DFT results

## I4mm BaSrTi2O6(110) [perovskite (100)] on Pa-3 RuS2(100)
r2SCAN+rVV10 results
W_sep: 0.998 J/m2
shortest distance across the interface: 2.59 Å
interface dipole potential step ΔV: 0.743 eV